a-In-Zn-O (cation ratio In:Zn = 1:1), O atom (bonded to 3 In and 1 Zn; 4.00 Å from the defect) at an O vacancy (charge +2; the missing O was bonded to 3 In; nearest metals In at 1.9 Å, In at 2.1 Å, In at 2.6 Å, Zn at 2.9 Å and Zn at 3.3 Å) | r2SCAN (remark: not checked against measurements; a learned potential made the glass; without the cell's charged background, about 0.2 eV higher per unit of positive charge; with the core hole its sign may differ) | initial-state O 1s binding-energy shift (relative to its element's mean in the defect-free film) 0.12 eV | initial-state O 1s binding-energy shift (relative to the same atom without the defect) -0.29 eV
In-Ga-Zn oxide (amorphous, 1:3:6 metal atomic ratio), O atom (bonded to 1 Ga and 2 Zn; 3.97 Å from the defect) at interstitial H (charge -1; as H on metal; nearest metals Ga at 1.6 Å, Zn at 2.0 Å, Zn at 2.1 Å, Zn at 3.2 Å and Zn at 3.3 Å) | r2SCAN (remark: not checked against measurements; a learned potential made the glass; usually not the lowest form at this charge; without the cell's charged background, about 0.2 eV higher per unit of positive charge; with the core hole its sign may differ) | initial-state O 1s binding-energy shift (relative to its element's mean in the defect-free film) -0.43 eV | initial-state O 1s binding-energy shift (relative to the same atom without the defect) 0.07 eV
amorphous In-Zn oxide (In:Zn = 2:1), O atom (bonded to 2 In and 1 Zn; 3.34 Å from the defect) at an O vacancy holding two H (charge +2; as one H on metal and a hydroxyl; the missing O was bonded to 4 In; nearest metals In at 2.1 Å, In at 2.2 Å, In at 2.7 Å, In at 3.1 Å and In at 3.5 Å) | r2SCAN (remark: not checked against measurements; a learned potential made the glass; without the cell's charged background, about 0.2 eV higher per unit of positive charge; with the core hole its sign may differ) | initial-state O 1s binding-energy shift (relative to its element's mean in the defect-free film) -0.44 eV | initial-state O 1s binding-energy shift (relative to the same atom without the defect) 0.27 eV
amorphous-phase In2O3, O atom (bonded to 3 In; 2.83 Å from the defect) at an O vacancy (charge +2; the missing O was bonded to 3 In; nearest metals In at 2.4 Å, In at 2.6 Å, In at 2.8 Å, In at 3.8 Å and In at 3.9 Å) | r2SCAN (remark: not checked against measurements; a learned potential made the glass; without the cell's charged background, about 0.2 eV higher per unit of positive charge; with the core hole its sign may differ) | initial-state O 1s binding-energy shift (relative to its element's mean in the defect-free film) 0.19 eV | initial-state O 1s binding-energy shift (relative to the same atom without the defect) 0.40 eV
In-Ga-Zn oxide (amorphous, 3:1:2 metal atomic ratio), O atom (bonded to 3 In and 1 Zn; 2.43 Å from the defect) at interstitial H (charge -1; as H on metal; nearest metals In at 1.8 Å, In at 2.0 Å, In at 2.8 Å, In at 3.0 Å and In at 3.4 Å) | r2SCAN (remark: not checked against measurements; a learned potential made the glass; usually not the lowest form at this charge; includes a lasting rearrangement of the glass; without the cell's charged background, about 0.2 eV higher per unit of positive charge; with the core hole its sign may differ) | initial-state O 1s binding-energy shift (relative to its element's mean in the defect-free film) 0.04 eV | initial-state O 1s binding-energy shift (relative to the same atom without the defect) 0.01 eV
a-In-Ga-O (cation ratio In:Ga = 1:1), O atom (bonded to 2 In and 1 Ga; 3.29 Å from the defect) at an O vacancy holding two H (charge +2; as one H on metal and a hydroxyl; the missing O was bonded to 2 In and 1 Ga; nearest metals Ga at 1.9 Å, In at 2.3 Å, In at 2.3 Å, Ga at 3.6 Å and In at 3.7 Å) | r2SCAN (remark: not checked against measurements; a learned potential made the glass; without the cell's charged background, about 0.2 eV higher per unit of positive charge; with the core hole its sign may differ) | initial-state O 1s binding-energy shift (relative to its element's mean in the defect-free film) 0.12 eV | initial-state O 1s binding-energy shift (relative to the same atom without the defect) 0.01 eV
amorphous InGaZnO4 with a low mass density of 4.75 g cm⁻³, O atom (bonded to 2 In and 2 Zn; 3.55 Å from the defect) at an O vacancy (charge +2; the missing O was bonded to 1 In, 1 Ga and 1 Zn; nearest metals Zn at 2.3 Å, In at 3.3 Å, Ga at 3.3 Å and In at 3.6 Å) | r2SCAN (remark: not checked against measurements; a learned potential made the glass; without the cell's charged background, about 0.2 eV higher per unit of positive charge; with the core hole its sign may differ) | initial-state O 1s binding-energy shift (relative to its element's mean in the defect-free film) 0.49 eV | initial-state O 1s binding-energy shift (relative to the same atom without the defect) 0.21 eV
In-Ga-Zn oxide (amorphous, 2:1:2 metal atomic ratio), O atom (neighbours Zn at 2.05 Å (which has 4 O), Zn at 2.06 Å (4 O), In at 2.13 Å (5 O), In at 2.38 Å (5 O); 2.29 Å from the defect) at an O vacancy holding one H (charge +1; as H on metal; the missing O was bonded to 3 In and 1 Ga; nearest metals Ga at 1.8 Å, In at 2.4 Å, In at 2.5 Å, In at 2.5 Å and Ga at 3.6 Å) | r2SCAN (remark: not checked against measurements; a learned potential made the glass; without the cell's charged background, about 0.2 eV higher per unit of positive charge; with the core hole its sign may differ) | initial-state O 1s binding-energy shift (relative to its element's mean in the defect-free film) 0.38 eV | initial-state O 1s binding-energy shift (relative to the same atom without the defect) 0.58 eV
In-Ga-Zn oxide (amorphous, 4:1:1 metal atomic ratio), O atom (bonded to 2 In and 2 Zn; 2.98 Å from the defect) at interstitial H (charge -1; as a hydroxyl; nearest metals Zn at 2.3 Å, In at 2.5 Å, In at 2.6 Å, In at 2.6 Å and In at 2.8 Å) | r2SCAN (remark: not checked against measurements; a learned potential made the glass; it may ionize in a larger cell; metals trap two of the electrons, and in HSE06 such forms are almost never as stable as charge +1; without the cell's charged background, about 0.2 eV higher per unit of positive charge; with the core hole its sign may differ) | initial-state O 1s binding-energy shift (relative to its element's mean in the defect-free film) -0.19 eV | initial-state O 1s binding-energy shift (relative to the same atom without the defect) 0.25 eV
a-In-Zn-O (cation ratio In:Zn = 1:3), O atom (bonded to 2 In and 2 Zn; 2.86 Å from the defect) at an O vacancy (charge +2; the missing O was bonded to 2 In and 1 Zn; nearest metals In at 2.3 Å, Zn at 2.3 Å, In at 2.7 Å, Zn at 2.8 Å and Zn at 2.9 Å) | r2SCAN (remark: not checked against measurements; a learned potential made the glass; without the cell's charged background, about 0.2 eV higher per unit of positive charge; with the core hole its sign may differ) | initial-state O 1s binding-energy shift (relative to its element's mean in the defect-free film) 0.35 eV | initial-state O 1s binding-energy shift (relative to the same atom without the defect) 0.35 eV
In-Ga-Zn oxide (amorphous, 2:1:3 metal atomic ratio), O atom (bonded to 1 In and 3 Zn; 2.84 Å from the defect) at an O vacancy holding one H (charge +1; as H on metal; the missing O was bonded to 2 In and 1 Zn; nearest metals Zn at 1.8 Å, In at 2.0 Å, In at 2.3 Å, In at 3.3 Å and Zn at 3.5 Å) | r2SCAN (remark: not checked against measurements; a learned potential made the glass; without the cell's charged background, about 0.2 eV higher per unit of positive charge; with the core hole its sign may differ) | initial-state O 1s binding-energy shift (relative to its element's mean in the defect-free film) 0.69 eV | initial-state O 1s binding-energy shift (relative to the same atom without the defect) 0.12 eV
a-In-Ga-O (cation ratio In:Ga = 3:1), O atom (bonded to 4 In; 3.46 Å from the defect) at interstitial H (charge -1; as a hydroxyl; nearest metals Ga at 2.5 Å, Ga at 2.5 Å, In at 2.5 Å, In at 2.6 Å and In at 2.7 Å) | r2SCAN (remark: not checked against measurements; a learned potential made the glass; metals trap two of the electrons, and in HSE06 such forms are almost never as stable as charge +1; without the cell's charged background, about 0.2 eV higher per unit of positive charge; with the core hole its sign may differ) | initial-state O 1s binding-energy shift (relative to its element's mean in the defect-free film) 0.22 eV | initial-state O 1s binding-energy shift (relative to the same atom without the defect) 0.10 eV
a-In-Zn-O (cation ratio In:Zn = 5:1), O atom (bonded to 3 In; 2.32 Å from the defect) at an O vacancy (charge +2; the missing O was bonded to 4 In; nearest metals In at 2.1 Å, In at 2.2 Å, In at 2.4 Å, In at 2.8 Å and In at 3.6 Å) | r2SCAN (remark: not checked against measurements; a learned potential made the glass; without the cell's charged background, about 0.2 eV higher per unit of positive charge; with the core hole its sign may differ) | initial-state O 1s binding-energy shift (relative to its element's mean in the defect-free film) 0.02 eV | initial-state O 1s binding-energy shift (relative to the same atom without the defect) -0.02 eV
a-Ga-Zn-O (cation ratio Ga:Zn = 1:2), O atom (bonded to 1 Ga and 2 Zn; 3.08 Å from the defect) at an O vacancy holding one H (charge +1; as H on metal; the missing O was bonded to 4 Zn; nearest metals Zn at 1.8 Å, Zn at 2.0 Å, Zn at 2.5 Å, Zn at 3.0 Å and Ga at 3.0 Å) | r2SCAN (remark: not checked against measurements; a learned potential made the glass; without the cell's charged background, about 0.2 eV higher per unit of positive charge; with the core hole its sign may differ) | initial-state O 1s binding-energy shift (relative to its element's mean in the defect-free film) -0.12 eV | initial-state O 1s binding-energy shift (relative to the same atom without the defect) -0.15 eV
amorphous In-Ga-Zn oxide (In:Ga:Zn = 4:2:3), O atom (bonded to 1 In and 2 Ga; to 2 In and 2 Ga without the defect; 3.33 Å from the defect) at an O vacancy (charge +2; the missing O was bonded to 2 In and 1 Ga; nearest metals In at 2.3 Å, In at 2.3 Å, Ga at 2.4 Å, Zn at 2.6 Å and Zn at 3.4 Å) | r2SCAN (remark: not checked against measurements; a learned potential made the glass; without the cell's charged background, about 0.2 eV higher per unit of positive charge; with the core hole its sign may differ) | initial-state O 1s binding-energy shift (relative to its element's mean in the defect-free film) 0.29 eV | initial-state O 1s binding-energy shift (relative to the same atom without the defect) -0.32 eV
In-Ga-Zn oxide (amorphous, 5:1:6 metal atomic ratio), O atom (neighbours Zn at 1.96 Å (which has 5 O), Zn at 2.05 Å (4 O), In at 2.16 Å (6 O), In at 2.24 Å (5 O)), defect-free quenched configuration #1 | r2SCAN (remark: not checked against measurements; a learned potential made the glass) | initial-state O 1s binding-energy shift (relative to its element's mean in the defect-free film) -0.12 eV
In-Ga-Zn oxide (amorphous, 5:1:3 metal atomic ratio), O atom (neighbours Zn at 1.96 Å (which has 4 O), Zn at 2.09 Å (5 O), In at 2.16 Å (6 O), In at 2.18 Å (6 O)), defect-free quenched configuration #1 | r2SCAN (remark: not checked against measurements; a learned potential made the glass) | initial-state O 1s binding-energy shift (relative to its element's mean in the defect-free film) 0.15 eV
a-Ga-Zn-O (cation ratio Ga:Zn = 2:1), O atom (neighbours Ga at 1.84 Å (which has 4 O), Ga at 1.86 Å (4 O), Ga at 2.03 Å (5 O); 2.8 Å from the defect) at interstitial H (charge -1; as H on metal; nearest metals Ga at 1.6 Å, Zn at 1.8 Å, Ga at 2.9 Å, Ga at 3.2 Å and Zn at 3.2 Å) | r2SCAN (remark: not checked against measurements; a learned potential made the glass; usually not the lowest form at this charge; includes a lasting rearrangement of the glass; without the cell's charged background, about 0.2 eV higher per unit of positive charge; with the core hole its sign may differ) | initial-state O 1s binding-energy shift (relative to its element's mean in the defect-free film) 0.18 eV | initial-state O 1s binding-energy shift (relative to the same atom without the defect) -0.46 eV
amorphous In-Ga-Zn oxide (In:Ga:Zn = 10:1:1), O atom (bonded to 3 In; 4.00 Å from the defect) at an O vacancy holding one H (charge +1; as H on metal; the missing O was bonded to 2 In and 1 Ga; nearest metals Ga at 2.0 Å, In at 2.4 Å, In at 2.7 Å, In at 3.1 Å and In at 3.3 Å) | r2SCAN (remark: not checked against measurements; a learned potential made the glass; without the cell's charged background, about 0.2 eV higher per unit of positive charge; with the core hole its sign may differ) | initial-state O 1s binding-energy shift (relative to its element's mean in the defect-free film) -0.24 eV | initial-state O 1s binding-energy shift (relative to the same atom without the defect) 0.16 eV
amorphous Ga2O3, O atom (bonded to 3 Ga; 3.94 Å from the defect) at an O vacancy (charge +2; the missing O was bonded to 3 Ga; nearest metals Ga at 1.8 Å, Ga at 2.2 Å, Ga at 2.4 Å, Ga at 2.4 Å and Ga at 3.2 Å) | r2SCAN (remark: not checked against measurements; a learned potential made the glass; includes a lasting rearrangement of the glass; without the cell's charged background, about 0.2 eV higher per unit of positive charge; with the core hole its sign may differ) | initial-state O 1s binding-energy shift (relative to its element's mean in the defect-free film) 0.26 eV | initial-state O 1s binding-energy shift (relative to the same atom without the defect) 0.47 eV
a-In-Ga-O (cation ratio In:Ga = 1:5), O atom (bonded to 1 In and 2 Ga; 3.10 Å from the defect) at interstitial H (charge -1; as a hydroxyl; nearest metals Ga at 2.3 Å, Ga at 2.4 Å, In at 2.6 Å, Ga at 2.8 Å and Ga at 3.0 Å) | r2SCAN (remark: not checked against measurements; a learned potential made the glass; metals trap two of the electrons, and in HSE06 such forms are almost never as stable as charge +1; without the cell's charged background, about 0.2 eV higher per unit of positive charge; with the core hole its sign may differ) | initial-state O 1s binding-energy shift (relative to its element's mean in the defect-free film) 0.22 eV | initial-state O 1s binding-energy shift (relative to the same atom without the defect) 0.12 eV
a-Ga-Zn-O (cation ratio Ga:Zn = 1:1), O atom (bonded to 1 Ga and 2 Zn; 3.59 Å from the defect) at interstitial H (charge +1; as a hydroxyl; nearest metals Ga at 2.3 Å, Zn at 2.3 Å, Ga at 2.4 Å, Ga at 2.6 Å and Zn at 2.8 Å) | r2SCAN (remark: not checked against measurements; a learned potential made the glass; without the cell's charged background, about 0.2 eV higher per unit of positive charge; with the core hole its sign may differ) | initial-state O 1s binding-energy shift (relative to its element's mean in the defect-free film) -0.34 eV | initial-state O 1s binding-energy shift (relative to the same atom without the defect) 0.08 eV
a-In-Zn-O (cation ratio In:Zn = 1:2), O atom (bonded to 1 In and 2 Zn; 2.59 Å from the defect) at interstitial H (charge -1; as H on metal; nearest metals Zn at 1.7 Å, Zn at 1.8 Å, In at 2.1 Å, Zn at 3.1 Å and Zn at 3.7 Å) | r2SCAN (remark: not checked against measurements; a learned potential made the glass; usually not the lowest form at this charge; without the cell's charged background, about 0.2 eV higher per unit of positive charge; with the core hole its sign may differ) | initial-state O 1s binding-energy shift (relative to its element's mean in the defect-free film) -0.21 eV | initial-state O 1s binding-energy shift (relative to the same atom without the defect) -0.41 eV
In-Ga-Zn oxide (amorphous, 1:3:2 metal atomic ratio), O atom (bonded to 1 Ga and 2 Zn; 3.24 Å from the defect) at an O vacancy (charge 0; the missing O was bonded to 1 In, 1 Ga and 1 Zn; nearest metals Zn at 1.5 Å, Ga at 1.6 Å, In at 2.5 Å, Ga at 3.1 Å and Ga at 3.1 Å) | r2SCAN (remark: not checked against measurements; a learned potential made the glass; with the core hole its sign may differ) | initial-state O 1s binding-energy shift (relative to its element's mean in the defect-free film) -0.17 eV | initial-state O 1s binding-energy shift (relative to the same atom without the defect) 0.02 eV
In-Ga-Zn oxide (amorphous, 1:2:1 metal atomic ratio), O atom (bonded to 3 Ga and 1 Zn; 3.13 Å from the defect) at an O vacancy (charge +2; the missing O was bonded to 2 Ga and 1 Zn; nearest metals Zn at 2.2 Å, Ga at 2.3 Å, Ga at 2.6 Å, Zn at 3.3 Å and Zn at 3.5 Å) | r2SCAN (remark: not checked against measurements; a learned potential made the glass; without the cell's charged background, about 0.2 eV higher per unit of positive charge; with the core hole its sign may differ) | initial-state O 1s binding-energy shift (relative to its element's mean in the defect-free film) 0.78 eV | initial-state O 1s binding-energy shift (relative to the same atom without the defect) 0.21 eV
In-Ga-Zn oxide (amorphous, 2:1:1 metal atomic ratio), O atom (bonded to 1 In, 1 Ga and 1 Zn; 3.74 Å from the defect) at interstitial H (charge +1; as a hydroxyl; nearest metals In at 2.6 Å, In at 2.7 Å, In at 2.7 Å, Zn at 2.8 Å and Ga at 3.2 Å) | r2SCAN (remark: not checked against measurements; a learned potential made the glass; without the cell's charged background, about 0.2 eV higher per unit of positive charge; with the core hole its sign may differ) | initial-state O 1s binding-energy shift (relative to its element's mean in the defect-free film) -0.33 eV | initial-state O 1s binding-energy shift (relative to the same atom without the defect) 0.12 eV